Calculated properties

Compound, Space group, System, Theory, Result
hexagonal intermetallic YCoGa, No. 189, "(10-10) surface, 17.9 Å film", r2SCAN, "near-Fermi-level density of states (DOS, window half-width ≈ 0.2 eV) 0.784 states/eV per atom"
orthorhombic intermetallic NbWCo6, No. 25, -, MACE-MPA-0 (machine-learned potential), cell volume per atom 12.0 Å³/atom
Ba2LiAgHfS5, P-1, -, PBEsol, volumetric mass density 5.260 g/cm³; mean distance to the closest neighbouring atom 2.548 angstrom; unit cell dimension a 7.054 angstrom; cell length b 7.924 angstrom; c lattice constant 9.041 angstrom; mean Li–neighbor distance (4 nearest neighbors) 2.374 angstrom
orthorhombic barium phosphide (Ba2P), No. 64, -, rev-vdW-DF2, "near-Fermi-level density of states (DOS, window half-width ≈ 0.4 eV) 0.573 states/eV per atom"